(100) tetragonal As2 Ba1 Nb1 Rh1 surface (#119), film thickness 10.2 Å; WC; WF: 3.41 eV
triclinic Co1 In1 Ti2 (#2); BEEF-vdW; D(E) averaged from about 0.4 eV below to about 0.4 eV above E_F: 0.901 states/eV per atom